DFT results

When BiRhBr6 (space group C2, #5) is calculated with HSE06+D3, the mean spacing of the layers is 6.368 Å.